Computed values

With PBEsol ΔSCF on r2SCAN+rVV10 geometries, we obtain for a surface Mo atom (bonded to 10 Mo, and to B of the adsorbate; level with the adsorbate-free surface's top heavy atom) beside the adsorbed product of the step BH3 → BH2* + H* on adsorbate-free Mo (110) facet (adsorbed at a surface density of 0.89 × 10¹⁴ per cm²) (remark: its lab check passed, but had no case like this; the product may have lower forms) a Mo 3d5/2 binding energy (referenced to the Fermi level, calibrated to one measured line) of 227.72 eV and a binding energy offset of the molybdenum 3d5/2 photoemission peak from the substrate's own peak of -0.17 eV.